According to DFT (r2SCAN), ordered Sn0.75Ge0.25O2 (space group Immm) has a formation energy of -1.9 eV atom⁻¹.
According to SevenNet-0 (machine-learned potential), BaSrCu2O8 (space group P1) (remark: doubtful: it relaxed to a cell whose proportions differ from the given one's by over 8%) has a formation energy of -1.2 eV atom⁻¹.
At the SevenNet-0+D3(BJ) (machine-learned potential) level, a 2D sheet of SiBiTe3 (space group P-31m) (thickness 1 layer) shows a formation energy of -0.1 eV atom⁻¹.
At the DFT (LDA) level, PdF3 (space group P321) (remark: doubtful: it includes the strain energy of another functional's geometry) shows a formation energy of -1.4 eV atom⁻¹. When Pd2F6 (R-3) is measured, the formation enthalpy is -967.4 kJ/mol (298.15 K, fluorine bomb calorimetry).
According to SCAN, Sn2SiGe (space group P63mc) (remark: doubtful: it includes the strain energy of another functional's geometry) has a formation energy of 0.1 eV atom⁻¹.
According to DFT (PBEsol), Hf3ZrMo2Ge4 (space group Amm2) has a formation energy of -0.7 eV atom⁻¹.
At the LAK level, Sr3Al2SnO9 (space group P-3m1) (remark: doubtful: it includes the strain energy of another functional's geometry) shows a formation energy of -2.8 eV atom⁻¹.
At the DFT (r2SCAN) level, AlIn3AsSb3 (space group Cm) shows a formation energy of -0.3 eV atom⁻¹.
According to hybrid DFT (HSE06), Sc4FeCo3 (space group I4/mmm) (remark: doubtful: it includes the strain energy of another functional's geometry) has a formation energy of -0.1 eV atom⁻¹.
At the DFT (PBEsol) level, ordered In0.5Al0.5S (space group C2/m) shows a formation energy of -0.8 eV atom⁻¹.
According to rev-vdW-DF2, a sheet of InGa3Te2Se2 (space group Cm) (1 layer) has a formation energy of -0.3 eV atom⁻¹.
According to DFT (r2SCAN), Ti2Mo2AlC3 (space group P3m1) has a formation energy of -0.6 eV atom⁻¹.
At the SevenNet-l3i5 (machine-learned potential) level, BaAg2GeSe2S2 (space group Fmm2) shows a formation energy of -0.8 eV atom⁻¹.
At the DFT (r2SCAN) level, RbAuO (space group I4/mmm) shows a formation energy of -0.9 eV atom⁻¹.
According to r²SCAN-L, Hf3Pt2Ag3 (space group P-62m) has a formation energy of -0.5 eV atom⁻¹.
At the BEEF-vdW level, Hf2Ta2C3 (space group R3m) (remark: doubtful: it includes the strain energy of another functional's geometry) shows a formation energy of -0.7 eV atom⁻¹.
According to DFT (LDA), In2Ga6AsP3Sb4 (space group Fmm2) (remark: doubtful: it includes the strain energy of another functional's geometry) has a formation energy of -0.2 eV atom⁻¹.
At the DFT (r2SCAN) level, Ba3Ti2O6 (space group I4/mmm) shows a formation energy of -3.1 eV atom⁻¹.
At the SOGGA level, Zr2Pd3NiAl2 (space group P3m1) (remark: doubtful: it includes the strain energy of another functional's geometry) shows a formation energy of -0.8 eV atom⁻¹.
According to SCAN+rVV10, lutetium oxyselenide (Lu2O2Se) (space group P6_3/mmc) (remark: doubtful: it includes the strain energy of another functional's geometry) has a formation energy of -3.4 eV atom⁻¹.
At the PET-OMat-S (machine-learned potential) level, Rb4PtAs2 (space group R-3m) shows a formation energy of -0.4 eV atom⁻¹.
According to hybrid DFT (HSE06), ZnInPO (space group Pmc2_1) (remark: doubtful: it includes the strain energy of another functional's geometry) has a formation energy of -0.8 eV atom⁻¹.
At the DFT (PBEsol) level, AgLiCdSiSeS3 (space group P1) shows a formation energy of -0.7 eV atom⁻¹.
According to SevenNet-0 (machine-learned potential), Cr2TiHf2N5 (space group Imm2) has a formation energy of -1.2 eV atom⁻¹.